Calculated properties

Compound; Symmetry; Case; Theory; Remark; Result
clean, distorted cubic TaN(100) surface; -; "surface Ta atom (bonded to 5 N, and to Si of the adsorbate; 0.5 Å below the adsorbate-free surface's top heavy atom) beside intact adsorbed SiF4, 0.65 nm⁻² coverage"; r2SCAN on r2SCAN+rVV10 geometries; "the thin slab distorts; the surface is metastable, as it has a lower form; partly dissociated, with a bond stretched by over 18%"; "Bader charge of Ta (ground state) 1.76 e; Bader charge of Ta (with the core hole, counting its charge) 1.23 e"
bare (110)-oriented tantalum surface; -; "surface Ta atom (bonded to H and 10 Ta, and to As of the adsorbate; 0.1 Å above the adsorbate-free surface's top heavy atom; one of 2 alike) beside reacted AsH3 (split into As (on Ta) and 3 × H (on Ta)), 0.81 nm⁻² coverage"; r2SCAN on r2SCAN+rVV10 geometries; other products may be lower; "Bader charge of Ta (ground state) 0.43 e; Bader charge of Ta (with the core hole, counting its charge) -0.31 e; range of the initial-state Ta 4f7/2 shifts over the like atoms (highest less lowest) 0.30 eV"
molybdenum phosphide (MoP); P-6m2, #187; Ta(Mo); DFT (r2SCAN); -; "Bader charge of Ta 1.38 e; magnetic moment of Ta 0 μB; relaxation volume 2.8 Å³; shortest Ta-P distance 2.48 Å; shortest Ta-Mo distance 3.20 Å"
bare NiSi(010), in the setting Pnma, whose b is the shortest axis; -; Ta atom (bonded to 4 N) of intact adsorbed Ta(NtBu)(NEt2)3, coverage 0.44 per nm²; r2SCAN on r2SCAN+rVV10 geometries; "the thin slab distorts; the surface is metastable, as it has a lower form"; "Bader charge of Ta (ground state) 2.29 e; Bader charge of Ta (with the core hole, counting its charge) 1.95 e; adsorbate's gain of Bader electrons with the core hole (which overstates the charge transfer) 0.77"
titanium silicide (TiSi2); Cmcm, #63; one extra Ta atom, in a Ti site, the original Ti pushed off it; DFT (r2SCAN); -; "Bader charge of Ta 1.00 e; magnetic moment of Ta 0 μB; relaxation volume 32.5 Å³; shortest Ta-Si distance 2.57 Å; shortest Ta-Ti distance 2.82 Å"
monoclinic O2Zr; -; La(Zr)–Ta(Zr) complex, charge 0, atom: Ta with 7 O at 1.94 to 2.24 Å, part of the defect; DFT (r2SCAN); -; Bader charge of Ta (ground state) 2.92 e
amorphous Al2O3 with one added Ta atom; -; net charge 0, mean of the cells; DFT (r2SCAN); a learned potential made the glass; "Bader charge of Ta (at the start of migration) 0.73 e; net spin moment (at the start of migration) 1 μB; distance from Ta to its nearest atom (at the start of migration) 1.95 Å; strain energy of the glass (at the start of migration) 10.55 eV"
amorphous W50Si20N30 with one added Ta atom; -; inserted into the largest voids, then relaxed, average over sites; DFT (r2SCAN); a learned potential made the glass; "Bader charge of Ta (at the easiest hop's saddle) 1.41 e; Bader volume of Ta (at the easiest hop's saddle) 12.9 Å³; magnetic moment of Ta (at the easiest hop's saddle) 0 μB; distance from Ta to its nearest atom (at the easiest hop's saddle) 2.07 Å"
Ti2CN; I41/amd; Ta migration by the vacancy mechanism, an ordered alloy, on Ti's site, paired with a vacancy of Ti; DFT (r2SCAN); -; "Bader charge of Ta (in the lowest state) 2.19 e; magnetic moment of Ta (in the lowest state) 0 μB; relaxation volume (in the lowest state) 0.7 Å³; shortest Ta-N distance (in the lowest state) 2.08 Å; shortest Ta-C distance (in the lowest state) 2.11 Å"